half-Heusler ScPtSb
functional: r2SCAN meta-GGA
remark: signs depend on the cell's orientation
e14 coefficient: 0.10 C/m2

monoclinic NiAsF [P2₁, no. 4]
functional: r²SCAN and PBEsol+U
remark: signs depend on the cell's orientation
e14 coefficient: 0.02 C/m2
e16 coefficient: -0.02 C/m2
e21 coefficient: 0.28 C/m2
e22 coefficient: -0.19 C/m2
e23 coefficient: 0.02 C/m2
e25 coefficient: -0.13 C/m2

rhombohedral ScNb₃(PO₄)₆ [R3, no. 146]
functional: r2SCAN meta-GGA
remark: signs depend on the cell's orientation
e11 coefficient: -0.04 C/m2
e14 coefficient: 0.06 C/m2
e15 coefficient: 0.02 C/m2
e22 coefficient: 0.05 C/m2
e31 coefficient: 0.08 C/m2
e33 coefficient: -0.03 C/m2

La2MnO2Se2 [Cmc21]
functional: r²SCAN and HSE06
remark: signs depend on the cell's orientation
e15 coefficient: 0.01 C/m2
e24 coefficient: 0.06 C/m2
e31 coefficient: -0.20 C/m2
e32 coefficient: 0.06 C/m2
e33 coefficient: -0.61 C/m2